Simulation summary

Formula	System	Method	Remark	Number of Bader electrons that the electrode gains from the defect	Bader charge of the H atom [e]
interstitial H in a stack of amorphous Al2O3 between Ru(0001) electrodes	1.1 Å from the electrode's outer plane at interface 1, 10.5×10¹³ per cm²	LAK	one site in one model	-0.33	-0.35